According to r2SCAN, a (110)-oriented surface of ScOF [Fddd] has a surface energy γ of 1.0 J/m^2.
According to r2SCAN+rVV10, a (101)-oriented surface of InTeI [P2_1/c] has a surface energy γ of 0.2 J/m^2.
According to an estimate of Eu²⁺'s light (r2SCAN+U ΔSCF and a learned potential's force constants, scaled to measurement), SrCaSiSe2S2 [Pnma] has an estimated photon energy of the 5d–4f luminescence of divalent europium of 2.33 eV.
According to HSE06+D3, SnGeO3 [P2_1/c] has a calculated minimum direct band gap of 2.36 eV, a mass density of 6.41 g/cm³ and an energy relative to competing phases of 64 meV/atom.
According to RPBE, a (103)-oriented surface of LuGa2 [Imma] has a RPBE activation energy for NH3 dissociation from the gas phase of 0.21 eV, a ΔE‡(NH3* dissociation, RPBE) of 1.04 eV, a RPBE energy of the NH3 dissociation transition state relative to the gas-phase molecule and clean surface of 0.21 eV, a RPBE molecular adsorption energy of NH3 of -0.82 eV and a RPBE dissociative adsorption energy of NH3 (adjacent fragments) of -0.92 eV.
At the r2SCAN level, Si: silicon with 1 B and 1 P added, and 4 Si removed, structure 9123a6 shows an E − E_start of -0.45 eV.
At the PBE level, bcc Mo shows a ΔE_f of 0.0 eV per atom.
At the r2SCAN level, GaAs, doped with 10^15.5 cm⁻³ Be and 10^17.5 cm⁻³ N, grown at 600 °C with anion share 0.5 (remark: an upper limit) shows a common logarithm of the compensating charge per cubic centimetre of 12.